DFT results

- AgCeCl₆Na in P3̄1c, #163: r2SCAN+rVV10 zz component of the Na electric-field-gradient tensor in its principal axis system 0.00 ×10²¹ V/m², zz component of the Ag electric-field-gradient tensor in its principal axis system 0.81 ×10²¹ V/m², ηQ(Ag) 0.00, zz component of the Ce electric-field-gradient tensor in its principal axis system -2.27 ×10²¹ V/m², ηQ(Ce) 0.00, zz component of the Cl electric-field-gradient tensor in its principal axis system -4.99 ×10²¹ V/m²
- La₂Mn₂O₇Sr in I4mm, #107: r2SCAN+U zz component of the Sr electric-field-gradient tensor in its principal axis system -4.80 ×10²¹ V/m², ηQ(Sr) 0.00, magnitude of CQ(Sr) 35.4 MHz, highest Sr NQR frequency 5.90 MHz
- Ge₄Hf₂V₃ in P2₁/c, #14: r²SCAN zz component of the Hf electric-field-gradient tensor in its principal axis system 4.90 ×10²¹ V/m², ηQ(Hf) 0.78, magnitude of CQ(Hf) 399 MHz, highest Hf NQR frequency 80.0 MHz
- Co₂LaPSi in I4mm, #107: r²SCAN zz component of the La electric-field-gradient tensor in its principal axis system -4.78 ×10²¹ V/m², ηQ(La) 0.00, magnitude of CQ(La) 23.8 MHz, highest La NQR frequency 5.10 MHz, zz component of the Co electric-field-gradient tensor in its principal axis system -2.78 ×10²¹ V/m², ηQ(Co) 0.11